DFT results

Compound	Symmetry	Functional	Remark	Bulk modulus [GPa]
Ti7PtAg4	C2/m, monoclinic	EAM (force field)	doubtful: it relaxed to a cell whose proportions differ from the given one's by over 8%	109
Cu4In4TeSe3S4	P1, triclinic	r²SCAN	-	62
MgSnAt4	C2/m	PET-MAD-S 1.6+D3(BJ) (machine-learned potential)	-	12
Mo4Ru5Rh3Co4	Fmm2, orthorhombic	PBEsol	-	307
Mo2Rh4CoNi	Ima2, orthorhombic	MACE-MPA-0 (machine-learned potential)	-	277
YHfNi	P4/nmm, tetragonal	PBEsol	-	93
Ba2IrGaN	P4/mmm	HSE06	-	63
K2PbW2O8	R-3m, rhombohedral	PET-MAD-S 1.6 (machine-learned potential)	-	43
SrMgPt2Sn	I-4m2	PET-MAD-S 1.6 (machine-learned potential)	-	83
Ti2NiSi2	P4/mbm	PBEsol	-	172
MnPd3Au2Ni6	Pmm2	MACE-MPA-0 (machine-learned potential)	-	157
Mn2CoCu3Ni2	Fmmm, orthorhombic	PET-OMat-S (machine-learned potential)	-	151
FeCo2Pt	I-4m2, tetragonal	EAM (force field)	-	186
BaPtO3	P63mc	r²SCAN	-	72
CaIr2Sn2	P4/nmm, tetragonal	PET-MAD-S 1.6 (machine-learned potential)	-	118
Cd3ZnSTe2Se	Pm, monoclinic	BEEF-vdW	-	38
Mg2NbN3	C2/c, monoclinic	r²SCAN	-	158
RbLi2AcSb2	C2/m, monoclinic	SevenNet-l3i5 (machine-learned potential)	-	19
Pt3PdS8	R-3m, rhombohedral	PET-MAD-S 1.6+D3(BJ) (machine-learned potential)	-	59
ZrSn3S8	P3m1, trigonal	PET-MAD-S 1.6+D3(BJ) (machine-learned potential)	-	38
BaCa3Ag4Se2Te2F4	I4mm, tetragonal	SevenNet-l3i5 (machine-learned potential)	-	49
Ga2PAs	P4/mmm, tetragonal	GFN1-xTB (tight binding)	-	74
Ba3SrIn2Ga2O10	P1, triclinic	MACE-MPA-0 (machine-learned potential)	-	93
KMo3Te3	P63/m, hexagonal	PBEsol	-	31